MgTa2O5 (space group C2/m) was studied in DFT (r2SCAN), where its average volume per atom equals 13 Å^3/atom.
Within r2SCAN+rVV10, Br6 Co1 Mn2 (space group Pnnm, no. 58) is found to have an average volume per atom of 25 Å^3/atom.
Bi6 Ir1 O12 (space group R-3, no. 148) was studied in DFT (r2SCAN), where its average volume per atom equals 14 Å^3/atom.
LiMn2 (space group I4/mmm) was studied in DFT (r2SCAN), where its average volume per atom equals 15 Å^3/atom.
Within DFT (r2SCAN), Fe3 Hf1 Mn1 Nb1 (space group R3m, no. 160) is found to have an average volume per atom of 14 Å^3/atom.
Within DFT (r2SCAN), Hf1 Nb1 Ni2 (space group P-1, no. 2) is found to have an average volume per atom of 15 Å^3/atom.
Within DFT (r2SCAN), LiMgMn2Ge2 (space group P4mm) is found to have an average volume per atom of 17 Å^3/atom.
Within DFT (r2SCAN), Ga2 Mg2 O5 (space group Pmma, no. 51) is found to have an average volume per atom of 10 Å^3/atom.
Within DFT (r2SCAN), Cu1 N1 S1 Zr1 (space group Pmn21, no. 31) is found to have an average volume per atom of 16 Å^3/atom.
Ca5 Fe2 N6 (space group C2/c, no. 15) was studied in DFT (r2SCAN), where its average volume per atom equals 14 Å^3/atom.
Within DFT (r2SCAN), Lu2ZrO5 (space group P-1) (no spin) is found to have an average volume per atom of 13 Å^3/atom.
Al10 Ga4 O17 (space group R-3m, no. 166) was studied in DFT (r2SCAN), where its average volume per atom equals 10 Å^3/atom.